gaseous MoHCl3⁻, quartet, anion of: trichlorohydridomolybdenum
functional: ωB97X-D3(BJ)
ZPE: 0.247 eV
ω_min (harmonic): 26 cm-1
highest vibrational frequency in the harmonic approximation: 1928 cm-1

hydrogen–zinc neutral-atom pair in isolation, lowest-energy electronic solution found, classical scattering integral over the repulsive part of the pair potential, energy as ECM
functional: scalar-relativistic CCSD(T)
remark: not checked against measurements
momentum-transfer cross section at 100 eV: 0.763 Å²
momentum-transfer cross section at 300 eV: 0.349 Å²
momentum-transfer cross section at 1000 eV: 0.127 Å²
momentum-transfer cross section at 3000 eV: 0.0391 Å²

SrGa2 (P6/mmm, hexagonal)
functional: RPBE + Boltzmann transport with electron-phonon scattering
remark: the same calculation in r2SCAN missed its lab check on Hall coefficients for a constant mean free path; so anisotropic that a polycrystal's value can lie far from the mean
ordinary Hall coefficient for B ∥ a and ωcτ ≪ 1 at 295 K (RH < 0 for electrons): -7.10 ×10⁻¹⁰ m³/C
ordinary weak-field Hall coefficient at 295 K with the field along the c axis (negative for electron-like carriers): 11.6 ×10⁻¹⁰ m³/C
low-field ordinary Hall constant at 295 K, averaged over field directions (positive if hole-like): -0.869 ×10⁻¹⁰ m³/C

Si(100) (2×1) reconstructed surface with every dimer atom capped by one H, Si2H6 adsorbed, 1.18 nm² periodic slab, gas held at 10 Pa
functional: transition-state theory on r2SCAN+rVV10
remark: not checked against measurements
common logarithm of the fraction of sites occupied by the intact molecule at equilibrium at 250 °C, disregarding reactions: -8.9

CFBrI + I⁻ channel of DEA to gaseous CFBrI2
functional: ωB97M-V//ωB97X-D3(BJ)
remark: not checked against measurements
0 K thermochemical threshold energy: -1.13 eV

CH2N* on Si-terminated TiSi(210) (cell axes b < c < a)
functional: rev-vdW-DF2
remark: this method missed its lab check
formation energy referenced to gas-phase CH4, NH3 and H2: 0.64 eV

the gas-phase dissociation CF3CF=CHF → CF3CFCH + F, parent molecule: (Z)-1,2,3,3,3-pentafluoropropene
functional: B2GP-PLYP-D3(BJ)//ωB97X-D3(BJ)
remark: not checked against measurements
0 K bond dissociation energy: 5.17 eV

the gas-phase dissociation CH2FO⁺ (rearranged) → HCOF + H⁺, parent molecule: fluoromethoxy radical
functional: ωB97M-V//ωB97X-D3(BJ)
remark: not checked against measurements
reaction energy for dissociation at 0 K: 6.72 eV

gas-phase dissociative electron attachment e⁻ + ZnH(NEtMe) → Zn(NEtMe)⁻ + H
functional: B2GP-PLYP-D3(BJ)//ωB97X-D3(BJ)
remark: not checked against measurements
0 K thermochemical threshold energy: 2.10 eV

pre-reaction complex of the gas-phase reaction Si(CH3)3(OCH3) + Si(OOH)(OSiH3)3 → Si(CH3)3(OOSi(OSiH3)3) + CH3OH, singlet; second reactant: a molecular model of a hydroperoxide; surface modeled: silica
functional: ωB97X-D3(BJ)
entropy difference ΔS vs. free reactants (298 K, 1 bar): -203.9 J/(mol K)
total Hirshfeld charge of the reactant 1 fragment: 0.14 e

an isolated pair of neutral Ag and In atoms, lowest electronic state found, relative to the separate atoms
functional: scalar-relativistic Hartree-Fock
remark: not checked against measurements
E_int at R = 2.4 Å: 0.139 eV

W (Im-3m, cubic), Ca on W's site at the coherent twin boundary on (112)
functional: PBEsol on r2SCAN geometries
remark: not checked against measurements; the reference site may not be converged
segregation energy at the site closest to the fault plane (negative = bound): -0.085 eV
ΔE_seg (most favorable site near the fault, negative = segregation favored): -0.214 eV

bare Ir(111), Mo atom (bonded to O and 4 Cl, and to 2 Ir of the surface) of intact adsorbed MoOCl4, coverage 0.98 per nm²
functional: PBEsol ΔSCF on r2SCAN+rVV10 geometries
remark: its lab check passed, but had no case like this; partly dissociated, with a bond stretched by over 18%; its calibration, in a metal, may not carry over; at best metastable, as a reacted form is lower; less sure for a transition metal in a compound
Mo 3d5/2 core-level binding energy relative to EF (calibrated against one experimental peak): 229.21 eV

symmetric Σ19 [1-10] tilt boundary on (116) planes in CsCl-type NiAl
functional: DFT (PBEsol)
remark: not checked against measurements
grain boundary energy per unit area: 1.080 J/m2

reaction Ru(chd)* → Ru(cyclo[CH2CHCHCHCHCH])* + H* on Ru(10-11), chd: 1,3-cyclohexadiene
functional: RPBE//rev-vdW-DF2
remark: the barrier may be too low, as DFT didn't follow the whole path
forward barrier Ea,fwd, referenced to the adsorbed reactant: 0.26 eV

gaseous SnH3(OMe), name: trihydrido(methoxo)tin
functional: binary-encounter-Bethe (BEB) theory on Hartree-Fock orbitals with an ωB97M-V threshold
remark: not checked against measurements
total ionization cross section at an incident electron energy of 70 eV: 9.24 Å²
total ionization cross section at an incident electron energy of 100 eV: 8.93 Å²
total ionization cross section at an incident electron energy of 200 eV: 7.02 Å²
total ionization cross section at an incident electron energy of 500 eV: 4.08 Å²
total ionization cross section at an incident electron energy of 1000 eV: 2.46 Å²